{"formula": "MgSnPSb", "sg": "I2₁2₁2₁, #24", "xc": "PET-OMat-S (machine-learned potential)", "lowest optical-branch frequency at the BZ center (negative for an imaginary mode) [cm-1]": 63.21}
{"formula": "RhPdNi2Ge2", "sg": "P4mm", "xc": "MACE-MPA-0 (machine-learned potential)", "lowest optical-branch frequency at the BZ center (negative for an imaginary mode) [cm-1]": 93.03}
{"formula": "Hg2MgO3", "sg": "Cmc21", "xc": "r²SCAN", "lowest optical-branch frequency at the BZ center (negative for an imaginary mode) [cm-1]": 33.08}
{"formula": "C₆H₈As₂O₄S", "sg": "P2₁/m, #11", "xc": "rVV10", "lowest optical-branch frequency at the BZ center (negative for an imaginary mode) [cm-1]": -946.9}
{"formula": "Hf₄WCN₄", "sg": "I4mm, #107", "xc": "MACE-MPA-0 (machine-learned potential)", "lowest optical-branch frequency at the BZ center (negative for an imaginary mode) [cm-1]": 60.13}
{"formula": "Co₂WGe₂", "sg": "I4/mmm, #139", "xc": "PET-OMat-S (machine-learned potential)", "lowest optical-branch frequency at the BZ center (negative for an imaginary mode) [cm-1]": 71.52}
{"formula": "VIr₅", "sg": "Cmmm, #65", "xc": "MACE-MPA-0 (machine-learned potential)", "lowest optical-branch frequency at the BZ center (negative for an imaginary mode) [cm-1]": 93.32}
{"formula": "Ti₄AuAsO₂", "sg": "P6̄m2, #187", "xc": "MACE-MPA-0 (machine-learned potential)", "remark": "doubtful: it relaxed to a cell whose proportions differ from the given one's by over 8%", "lowest optical-branch frequency at the BZ center (negative for an imaginary mode) [cm-1]": 56.35}